Calculated properties

Q: What does DFT-r2SCAN give for Nb1 Si1 Zr1 [I4/mmm]?
A: The magnetic moment is 0.00 Bohr magnetons per atom.

Task: estimate the DFT-r2SCAN result for Th3Sb4 [I-43d].
Answer: pressure coefficient dν/dP of the highest optical mode at Γ 3.01 cm⁻¹ per GPa, mode Grüneisen parameter γ$_i$ for the highest zone-centre optical mode 1.70, pressure derivative of the highest Raman-active phonon frequency 2.83 cm⁻¹ per GPa, minimum Grüneisen parameter of zone-center modes above 50 cm⁻¹ 0.88, bulk modulus under hydrostatic pressure 81 GPa and maximum phonon frequency ω$_{max}$ at the Gamma point (no NAC) 144 cm-1

Q: What does DFT-HSE06 give for Ge1 La1 Na1 Se4 [I222]?
A: The calculated direct band gap is 1.58 eV.

Q: What does r2SCAN+rVV10 give for SnSb2Te3I2 [R-3m]?
A: The E$_{form}$ is -0.27 eV atom⁻¹.

Task: estimate the an independent-particle absorption spectrum (r2SCAN+rVV10, shifted to HSE06's gap) result for Ca2SnS4 [Pnma].
Answer: birefringence at 589 nm 0.108, 589 nm refractive index 2.23 and calculated offset of the absorption edge above E$_g$ 0.00 eV

Q: What does r2SCAN+rVV10 give for Hg2 O9 P2 Ti2 [I4/m]?
A: The average volume per atom is 15.8 Å3/atom.

Task: estimate the DFT-r2SCAN result for Pt2 Si2 Th1 [P4/nmm].
Answer: r.m.s. velocity on the Fermi surface 6.19 10⁵ m/s and plasma frequency anisotropy ω$_p$,mid/ω$_p$,min 2.1

Task: estimate the DFT-HSE06 result for As3 Br1 Hg2 [C2/c].
Answer: magnetic moment 0.00 Bohr magnetons per atom

Q: What does r2SCAN+U give for K2NiFeO4 [I-4]?
A: The average volume per atom is 15.3 Å3/atom.

Task: estimate the DFT-PBE result for Ir2 Li1 Mg1 [Fm$\bar{3}$m].
Answer: average volume per atom 13.9 Å3/atom

Q: What does DFT-r2SCAN give for Mo1 Ni1 Si1 [Cmcm]?
A: The ρ$_{calc}$ is 8.33 g/cm3, the decomposition energy (negative if stable) is -59 meV per atom, the E$_{coh}$ is 5.50 eV atom⁻¹ and the total DOS at the Fermi energy is 0.49 per eV per atom.

Experimentally, ZnCO3 (R-3c) has a density of 4.43 g/cm³ (smithsonite, X-ray density).
Q: What does DFT-r2SCAN give for smithsonite (ZnCO$_3$)?
A: The ρ$_{calc}$ is 4.46 g/cm3, the decomposition energy (negative if stable) is -101 meV per atom and the E$_{coh}$ is 5.10 eV atom⁻¹.

Q: What does rev-vdW-DF2 give for Ca1 Mg4 Sb2 Te2 [R$\bar{3}$m]?
A: The ρ$_{calc}$ is 4.26 g/cm3.

Q: What does r2SCAN with spin-orbit coupling give for SbSCl [Pm]?
A: The valence-band-edge spin splitting calculated with r²SCAN is 3 meV, the r2SCAN Rashba coefficient α$_R$ at the valence band maximum is 0.06 eV Å, the r2SCAN share of the spin texture along one axis near the VBM is 89 %, the overall weight of one spin axis in the VB-edge spin texture with the r2SCAN meta-GGA is 89 % and the r²SCAN spin-splitting energy ΔE at the CBM is 200 meV.

Task: estimate the r2SCAN+rVV10 result for Cl1 F1 K1 [I4/mmm].
Answer: magnetic moment 0.00 Bohr magnetons per atom

Q: What does r2SCAN+rVV10 give for Bi2 Ca1 I1 Li1 [P4/nmm]?
A: The bandwidth of hyperbolic dispersion is 1.22 eV, the CIELAB chroma C*$_{ab}$ is 18, the CIELAB lightness is 81, the a* is 1, the b* component in CIE L*a*b* color space is 18 and the minimum plasma frequency over polarization directions is 0.42 eV.

Q: What does r2SCAN+rVV10 give for Cs2Ag3BH4 [P3m1]?
A: The magnetic moment is 0.00 Bohr magnetons per atom.

Task: estimate the DFT-r2SCAN result for KNa2Mg2Sb4 [P4/nmm].
Answer: ρ$_{calc}$ 3.88 g/cm3, decomposition energy (negative if stable) 63 meV per atom, E$_{coh}$ 2.36 eV atom⁻¹ and total DOS at the Fermi energy 0.35 per eV per atom

Task: estimate the DFT-r2SCAN result for Li1 Rh2 Sb1 [Fm$\bar{3}$m].
Answer: ρ$_{calc}$ 9.60 g/cm3, decomposition energy (negative if stable) -93 meV per atom, E$_{coh}$ 4.35 eV atom⁻¹ and total DOS at the Fermi energy 0.42 per eV per atom

Task: estimate the DFT-r2SCAN result for NbBe12 [I4/mmm].
Answer: r.m.s. velocity on the Fermi surface 6.26 10⁵ m/s and plasma energy ratio max(ħω_p)/min(ħω_p) 1.32

Task: estimate the PET-OMAD, harmonic, on a structure that the potential relaxed and DFT didn't result for Ir3CuZn2Al2 [P4/mmm] (element: Cu).
Answer: frequency of the softest zone-centre optic mode with a machine-learning interatomic potential (negative when imaginary) 72 cm-1, MLIP highest zone-center phonon frequency without the non-analytical correction 402 cm-1, lowest phonon frequency at cell-doubling wavevectors from a machine-learning potential (negative if imaginary) 38 cm-1, most negative phonon frequency (MLIP, 0 if no imaginary modes) 0 cm-1, MLIP maximum phonon frequency 402 cm-1 and MLIP-predicted mean phonon wavenumber 190 cm-1

Q: What does DFT-r2SCAN give for Ir1 Sb1 Th1 [P6$_3$mc]?
A: The E$_{form}$ is -0.99 eV atom⁻¹.

Q: What does DFT-PBE give for Zr2RuH [I4/mcm]?
A: The ρ$_{calc}$ is 7.69 g/cm3, the decomposition energy (negative if stable) is 147 meV per atom, the E$_{coh}$ is 5.75 eV atom⁻¹ and the total DOS at the Fermi energy is 1.15 per eV per atom.

Task: estimate the DFT-r2SCAN result for Au2 Li2 Pd1 [R$\bar{3}$m].
Answer: r2SCAN resistivity of a square wire of width 8 nm at 300 K 6.5 μΩ·cm